First-principles data

C11b PdTi2, Ti-site Y, 1/18 substitution by r2SCAN meta-GGA -> substitution energy 1.02 eV